{"formula": "cubic Hf3N4", "sg": "I-43d, no. 220", "case": "point defect Cr_Hf, 1 in 12", "xc": "HSE06", "remark": "doubtful", "calculated maximum bandgap in the neighbourhood of the Fermi energy [eV]": 0.807, "observed": "undoped Hf3N4 (cubic Th3P4 type, I-43d): band gap = 1.8 eV (nearly direct; spectroscopy combined with theory, soft X-ray spectroscopy)"}
{"formula": "CoNiB2", "sg": "C2/m, no. 12", "xc": "RPA@r2SCAN", "heat of formation [eV atom⁻¹]": -0.19}
{"formula": "Fe6Al2B", "sg": "P-62m, no. 189", "xc": "PBEsol", "near-Fermi-level density of states (DOS, window half-width ≈ 0.4 eV) [states/eV per atom]": 0.737, "spin polarization P close to the Fermi level [%]": -29.57, "maximum local spin moment [Bohr magnetons]": 2.190, "magnetocrystalline anisotropy energy (positive for an easy axis) [meV per atom]": -0.061, "K_MCA (> 0 for an easy axis) [MJ/m³]": -0.886, "local orbital moment on the most magnetic species [Bohr magnetons]": 0.053}
{"formula": "Be2Zn3Se5", "sg": "R3m, no. 160", "case": "(11-20)-oriented surface, 5.8 Å film", "xc": "HSE06", "calculated lowest direct bandgap [eV]": 3.152}
{"formula": "BaSr2IrO6", "sg": "C2/m, no. 12", "xc": "MS0", "near-Fermi-level density of states (DOS, window half-width ≈ 0.4 eV) [states/eV per atom]": 0.530, "maximum local spin moment [Bohr magnetons]": 0.066}
{"formula": "TiW2CrN2", "sg": "P4mm, no. 99", "case": "(110)-oriented surface, 8.4 Å film", "xc": "MACE-MPA-0 (machine-learned potential)", "surface energy per unit area [J/m²]": 1.86}
{"formula": "B3P2As", "sg": "Pmm2, no. 25", "case": "point defect Be_B (site 2 of 4), 1 in 12", "xc": "PBEsol", "substitutional energy [eV]": 1.01}
{"formula": "Mg4Au3Ga", "sg": "P4/mmm", "case": "(110) surface, 4.6 Å film", "xc": "HSE06", "work function φ [eV]": 3.99}
{"formula": "Sn3Se4", "sg": "R-3m", "xc": "r2SCAN+rVV10", "near-Fermi-level density of states (DOS, window half-width ≈ 0.2 eV) [states/eV per atom]": 0.395}
{"formula": "TiSi2C3", "sg": "Cm, no. 8", "case": "point defect V_C⁰ (site 2 of 6), 48-atom cell, from the pure elements", "xc": "r²SCAN", "E_form [eV]": 2.90}
{"formula": "Pd5CdP", "sg": "P4/mmm, no. 123", "case": "point defect Se_P, 1 in 4", "xc": "PBEsol+DMFT", "largest long-lived d-shell local moment in the paramagnetic state [Bohr magnetons]": 0.009, "highest instantaneous on-site magnetic moment of the d electrons [Bohr magnetons]": 0.680}
{"formula": "Ta3Mo8", "sg": "C2/m, no. 12", "case": "(001)-oriented surface, 11.9 Å film", "xc": "HSE06", "near-Fermi-level density of states (DOS, window half-width ≈ 0.2 eV) [states/eV per atom]": 0.578}